Calculated properties

[r2SCAN] ErFe2Ge2 [I4/mmm], (001) surface, terminated by Ge over 2 Fe: work function Φ = 4.60 eV
[r2SCAN] NdOs4P12 skutterudite, (110) surface, terminated by a half layer of P over Os2P2: work function Φ = 4.81 eV
[r2SCAN] ErPtSb [F-43m], (311) surface, terminated by Er over Sb: work function Φ = 2.94 eV
[r2SCAN] Dy2Mo3Si4 [P21/c], (001) surface, terminated by a half layer of Mo over Dy: work function Φ = 3.47 eV